DFT results

| formula | case | functional | remark | quadrupole coupling C_Q of ⁶⁷Zn [MHz] |
|---|---|---|---|---|
| indium zinc oxide (amorphous, 2 In per 1 Zn) | Zn atom (bonded to 4 O; 3.10 Å from the defect) at two interstitial H from a split H2 (charge 0; as one H on metal and a hydroxyl; the metals nearest to either H are Zn at 1.6 Å, Zn at 1.7 Å, In at 2.6 Å, Zn at 2.6 Å and In at 2.6 Å) | LAK on r²SCAN geometries | such values missed their lab check; a learned potential made the glass; the sign means little, as η is near 1 | -10.6 |